Calculated properties

RhSn (No. 12); DFT (r2SCAN); shortest distance from Rh to another atom: 2.700 Å